DFT results

| Crystal | Space group | Case | Theory | Shear modulus [GPa] | Young's modulus [GPa] | experiment |
|---|---|---|---|---|---|---|
| GdAgIn | P6̄2m, hexagonal | - | DFT (r2SCAN) | 26 | 71 | - |
| CeOF₂ | P2₁/c, monoclinic | - | DFT (r2SCAN) | 44 | 119 | - |
| Ba₃Sc₄O₉ | R3̄m, rhombohedral | - | DFT (r2SCAN) | 67.9 | 174 | - |
| Sc₃OsAl₅ | P6̄2m, hexagonal | - | DFT (r2SCAN) | 63 | 156 | - |
| NiRuAs | P4/nmm, tetragonal | - | DFT-PBE | 39 | 109 | - |
| Y₅Ir₆Ga₆ | Im3̄m, cubic | nonmagnetic calculation | DFT (r2SCAN) | 42 | 113 | - |
| CaCo₂O₄ | Pm, monoclinic | - | r2SCAN+rVV10 | 86 | 219 | - |
| Ca₃Ga₄Al₅ | P4/mmm, tetragonal | - | DFT (r2SCAN) | 50.2 | 115 | - |
| Mn₃Co | Immm, orthorhombic | - | DFT (r2SCAN) | 68.2 | 170 | - |
| Zn₂P₂Se₆ | R3̄, rhombohedral | - | r2SCAN+rVV10 | 18 | 46 | - |
| Ta₂VFe₃Sb₃ | Imm2, orthorhombic | - | r2SCAN+rVV10 | 90 | 233 | - |
| KLiZnO₂ | C2/m, monoclinic | - | DFT (r2SCAN) | 36 | 92 | - |
| Re3Ni4Ir | P-6m2 | - | DFT (r2SCAN) | 109 | 293 | - |
| MgCu2-type LuAl₂ | - | - | DFT (r2SCAN) | 73 | 172 | - |
| Rb₂₃Pb₈Sc₁₅O₃₀ | P1̄, triclinic | - | r2SCAN+rVV10 | 13 | 33 | - |
| Pb2ThO4 | P4/nmm | - | r2SCAN+rVV10 | 36 | 87 | - |
| HfTaRh₄B₄ | P1, triclinic | - | DFT (r2SCAN) | 124.9 | 324 | - |
| Ca₂Eu₂Sb₂O | I4/mmm, tetragonal | - | r2SCAN+rVV10 | 37 | 90 | - |
| NpB2O6 | C2 | - | r2SCAN+rVV10 | 33 | 82 | - |
| Nb2N3 | Pnma | - | DFT (r2SCAN) | 146 | 381 | - |
| EuNi₂As₂ | I4/mmm, tetragonal | - | DFT (r2SCAN) | 43.3 | 111 | - |
| MgO | - | nonmagnetic calculation | DFT (r2SCAN) | 135 | 319 | MgO (Fm-3m): Young's modulus = 294.7 GPa (ceramic, 298 K, density 3.506 g/cm3); MgO (cubic, Fm-3m): shear modulus = 130.3 GPa |
| Mn₂VSi | Fm3̄m, cubic | - | DFT (r2SCAN) | 144 | 363 | - |
| TmIr₃B₄ | P6₃/m, hexagonal | - | DFT-PBE | 117.4 | 305 | - |